DFT (r2SCAN) run on LaMgAuSn [F4̄3m] finished: number of electrons in occupied 5d states per La atom = 2.5, lanthanum 5d band centre (filled states only, Fermi level at zero) = -2.84 eV, number of electrons in occupied 4f states per La atom = 0.2, lanthanum 4f band centre (filled states only, Fermi level at zero) = -1.62 eV, number of electrons in occupied 5d states per Au atom = 9.7, gold 5d band centre (filled states only, Fermi level at zero) = -4.54 eV
DFT (r2SCAN) run on Cu₂Ag₃Zn₄ [C2/m] finished: abs. cross section per particle volume (small sphere in water, 400–700 nm) = 23 μm²/μm³, abs. cross section per particle volume (small sphere in water, 700–1350 nm) = 1.1 μm²/μm³
r2SCAN+rVV10 run on Cs₃Ag₂PdCl₉ [P3̄m1] finished: density of states at the Fermi level = 0.18 per eV per atom
DFT (r2SCAN) run on LaMn2Ir3 [P6/mmm] finished: abs. cross section per particle volume (small sphere in water, 400–700 nm) = 13 μm²/μm³, abs. cross section per particle volume (small sphere in water, 700–1350 nm) = 3.7 μm²/μm³
r2SCAN+rVV10 run on K₃Sm₂AcTe₆ [C2/m] finished: atomic volume = 37.6 Å³ per atom
DFT (r2SCAN) run on Ag3Bi4S8 [C2/m] finished: unscreened Drude plasma energy = 2.21 eV, smallest principal Drude plasma energy ħω_p = 1.93 eV, lowest-energy plasmon = 17.40 eV, fraction of incident sunlight absorbed by an opaque specimen = 58 %, luminous transmittance of a 10 nm thick film = 28 %, spectral extent of optical hyperbolicity = 0.00 eV
DFT (r2SCAN) run on wolframite-type ScTaO4 [P2/c] finished: CBM effective mass = 2.40 m0
r2SCAN+rVV10 run on In₄SnTe₇ [Pmn2₁] finished: number of electrons in occupied 5s states per In atom = 1.1, DOS-weighted average of E − E_VBM over occupied In 5s states = -6.06 eV, number of electrons in occupied 5p states per In atom = 1.7, number of electrons in occupied 5s states per Sn atom = 1.9, DOS-weighted average of E − E_VBM over occupied Sn 5s states = -6.05 eV, number of electrons in occupied 5p states per Sn atom = 1.9
DFT (r2SCAN) run on Mg₂InNbO₆ [R3] finished: atomic volume = 11.2 Å³ per atom
r2SCAN shifted to the HSE06 gap run on CsKZnH4 [Cmcm] finished: refractive index in the long-wavelength limit = 1.68, electronic contribution to the dielectric constant = 2.82, 589 nm refractive index = 1.72, birefringence in the long-wavelength limit = 0.024, birefringence at 589 nm = 0.031, Abbe number Vd = 22
DFT (r2SCAN) run on LaMg3Zn3 [P63/m] finished: imaginary dielectric function ε2 (interband only) at 0.5 eV = 100, imaginary dielectric function ε2 (interband only) at 0.75 eV = 66, imaginary dielectric function ε2 (interband only) at 1 eV = 53, imaginary dielectric function ε2 (interband only) at 1.25 eV = 42, imaginary dielectric function ε2 (interband only) at 1.5 eV = 38, imaginary dielectric function ε2 (interband only) at 2 eV = 23
r2SCAN+rVV10 run on PbS [Cmcm] finished: electron mass parallel to the b-axis = 0.091 m0, electron effective mass along c = 1.1 m0, electron m* (∥ a) = 3.2 m0 [measured: PbS (Fm-3m): electron mass 0.16 m_e (300 K, n-type, 1-17e17 cm-3, apparent Faraday mass assuming spherical energy surfaces, Faraday rotation), electron mass 0.1 m_e]
r2SCAN with spin–orbit coupling run on C₂₂H₂₄N₂O₈ [P1̄] finished: SOC-induced valence-band spin splitting = 0.00 meV, spin-splitting coefficient αVB = 0.00 eV Å, conduction-band spin splitting = 0.00 meV, spin-splitting coefficient α for conduction electrons = 0.00 eV Å
DFT (r2SCAN) run on ScFeZn₄ [F4̄3m] finished: reflectance at 450 nm = 54 %, reflectance at 550 nm = 54 %, reflectance at 633 nm = 58 %, reflectance at 650 nm = 59 %
DFT (r2SCAN) run on La5IrIn2 [Pbam] finished: imaginary dielectric function ε2 (interband only) at 3 eV = 8.7, imaginary dielectric function ε2 (interband only) at 5 eV = 6.7
DFT (r2SCAN) run on Li3Ni3Sn2 [R3m] finished: ε1 at 633 nm = -6.1, absorptive part ε2 of the complex permittivity for 633 nm light = 9.4
DFT (r2SCAN) run on Nd₂NCl₂F [Ibam] finished: atomic volume = 19.3 Å³ per atom
DFT (r2SCAN) run on Au₂Zn [I4/mmm] (remark: metallic, and in good metals electrons carry most of the heat) finished: K/G = 8.42, longitudinal speed of sound = 3.22 km s⁻¹, sound velocity vT (shear mode) = 1.03 km s⁻¹, average sound velocity = 1.18 km s⁻¹, Debye temperature TD = 138 K, minimal lattice thermal conductivity (k_min) = 0.46 W/m-K
DFT (r2SCAN) run on Ho₅Pt₄ [Pnma] finished: mean Bader charge on holmium atoms = 1.58 e, mean Bader charge on platinum atoms = -1.98 e
r2SCAN+rVV10 run on Ba₃InP₃ [Cmce] finished: bulk modulus K = 44 GPa
DFT (r2SCAN) run on La3AsO3 [C2/m] finished: band gap pressure coefficient = 2.8 meV/GPa, computed dE_g/d ln V = -0.24 eV, computed hydrostatic deformation potential of the lowest direct gap (dE/d ln V) = -0.15 eV, incompressibility K = 87.5 GPa
DFT (r2SCAN) run on Hf₄C₂SeS [P6̄m2] finished: computed band-gap energy = 0.00 eV
r2SCAN+rVV10 run on Cs2PdBr2F4 [I4/mmm] finished: formation energy relative to the convex hull = 33 meV atom⁻¹, E_coh per atom = 3.35 eV per atom, crystallographic density Dx = 4.94 g/cc
DFT (r2SCAN) run on CrMn₂Ni₉ [P4/mmm] finished: average Bader volume of Cr = 9.7 Å^3, average Bader volume of Mn = 10.0 Å^3, average Bader volume of Ni = 11.5 Å^3
DFT (r2SCAN) run on YHPo [P6̄m2] finished: zz component of the Y electric-field-gradient tensor in its principal axis system = 2.23 ×10²¹ V/m², asymmetry parameter of the electric field gradient at Y = 0.00, zz component of the H electric-field-gradient tensor in its principal axis system = -0.33 ×10²¹ V/m², asymmetry parameter of the electric field gradient at H = 0.00, size of the H NMR quadrupolar coupling CQ = 0.023 MHz, highest NQR transition frequency for H = 0.017 MHz
r2SCAN+U run on Li₄Mn₃Sb(PO₄)₄ [P1] finished: mean Bader charge on lithium atoms = 0.91 e, mean Bader charge on manganese atoms = 1.57 e, mean Bader charge on antimony atoms = 1.45 e, mean Bader charge on phosphorus atoms = 3.86 e, mean Bader charge on oxygen atoms = -1.58 e
DFT (r2SCAN) run on Ca₄AuGa₃ [Pmm2] finished: minimum Au–Ga interatomic distance = 2.64 angstrom, smallest gallium–gallium separation d_min = 2.68 angstrom, minimum Ca–Au interatomic distance = 3.14 angstrom, minimum Ca–Ga interatomic distance = 3.14 angstrom
r2SCAN+rVV10 run on Ba3GaSb3 [Cmce] finished: average Bader volume of Ba = 31.0 Å^3, average Bader volume of Ga = 18.9 Å^3, average Bader volume of Sb = 52.0 Å^3
r2SCAN+U run on Rb₂UI₂Cl₄ [I4/mmm] finished: number of electrons in occupied 4p states per Rb atom = 6.0, DOS-weighted average of E − E_VBM over occupied Rb 4p states = -10.26 eV, number of electrons in occupied 6d states per U atom = 2.3, number of electrons in occupied 5f states per U atom = 2.8, DOS-weighted average of E − E_VBM over occupied U 5f states = -0.74 eV, number of electrons in occupied 5p states per I atom = 5.4
r2SCAN+rVV10 run on CuPt-ordered InGaSb₂ finished: imaginary dielectric function ε2 (interband only) at 3 eV = 13, imaginary dielectric function ε2 (interband only) at 5 eV = 10
DFT (r2SCAN) run on TlCuSn2S4 [Cmcm] finished: tin 5s band centre (filled states only, Fermi level at zero) = -6.52 eV, number of electrons in occupied 5p states per Sn atom = 1.8, number of electrons in occupied 3p states per S atom = 4.7, sulfur 3p band centre (filled states only, Fermi level at zero) = -3.51 eV
DFT (r2SCAN) run on ScMg₅Rh₆ [Cmmm] finished: number of electrons in occupied 3d states per Sc atom = 1.8, scandium 3d band centre (filled states only, Fermi level at zero) = -2.28 eV, number of electrons in occupied 4d states per Rh atom = 8.8, rhodium 4d band centre (filled states only, Fermi level at zero) = -1.90 eV